Simulation summary

When Cu₂MgSe₂ (copper magnesium selenide) (space group P-3m1) is calculated with HSEsol, the theoretical direct band gap is 1.63 eV, the crystal density is 5.89 g/cc and the energy relative to competing phases is -3 meV per atom. When MgTi(BO3)2 (space group R-3) is calculated with r2SCANh, the theoretical direct band gap is 4.35 eV and the crystal density is 3.49 g/cc. When LiFe₅O₈ (lithium iron oxide) (space group R-3m) is calculated with HSE, the theoretical direct band gap is 3.02 eV and the crystal density is 4.78 g/cc. Measurements on LiFe5O8 (inverse spinel, P4332) find a density of 4.752 g/cm³. When NaLaOS (space group P4/nmm) is calculated with r2SCANh, the theoretical direct band gap is 4.31 eV, the crystal density is 4.40 g/cc and the energy relative to competing phases is 70 meV per atom. We ran HSE on ScNiP (space group F-43m) and found that its theoretical direct band gap is 1.70 eV. We ran r²SCAN on KCu₂ClF₅ (space group Cc) and found that its theoretical direct band gap is 0.19 eV. We ran HSE on calcite-type VBO3 (space group R-3c) and found that its theoretical direct band gap is 2.89 eV. We ran r²SCAN on MgH2 (space group Pa-3) and found that its theoretical direct band gap is 3.89 eV. When AgTaO3 (space group R-3c) is calculated with r2SCANh, the theoretical direct band gap is 3.29 eV, the crystal density is 9.29 g/cc and the energy relative to competing phases is -6 meV per atom. As measured, AgTaO3 (perovskite type) has a density of 9.244 g/cm³ (X-ray cell volume). When LiGeBO₄ (space group I2₁2₁2₁) is calculated with HSE, the theoretical direct band gap is 5.95 eV. We ran r2SCANh on MgCd2WO6 (space group C2) and found that its theoretical direct band gap is 3.59 eV, its crystal density is 6.83 g/cc and its energy relative to competing phases is 107 meV per atom. When Li5SCl3 (space group P3m1) is calculated with HSE, the theoretical direct band gap is 5.00 eV. We ran HSE on Li₂Ca₂Cu₃As₃ (lithium calcium copper arsenide) (space group P6₃/mmc) and found that its theoretical direct band gap is 1.35 eV. When BaPo (space group P6₃/mmc) (no spin) is calculated with r²SCAN, the theoretical direct band gap is 2.10 eV. When Au₂BrCl (space group I4₁md) is calculated with HSE, the theoretical direct band gap is 2.28 eV. We ran r2SCAN+U on Na₂CoF₆ (sodium cobalt fluoride) (space group P2₁/c) and found that its theoretical direct band gap is 2.31 eV. We ran r²SCAN on LaVO3 (space group Imma) and found that its theoretical direct band gap is 0.58 eV. When Cs₃SrBr₅ (cesium strontium bromide) (space group C2/c) is calculated with HSE, the theoretical direct band gap is 5.46 eV. We ran HSE on Ni₃Cr₂S₆ (nickel chromium sulfide) (space group P-31m) and found that its theoretical direct band gap is 1.60 eV. When Cs₂ThI₃Cl₃ (space group R3) is calculated with HSE, the theoretical direct band gap is 4.76 eV. When Ba7O4I6 (space group C2/m) is calculated with HSE, the theoretical direct band gap is 2.56 eV. We ran r²SCAN on K2Ba(O2)2 (space group C2/m) and found that its theoretical direct band gap is 3.00 eV. When high-temperature BaGeO₃ is calculated with HSE, the theoretical direct band gap is 5.55 eV. We ran r²SCAN on Na6CuPd2O6 (space group C2/m) and found that its theoretical direct band gap is 1.61 eV.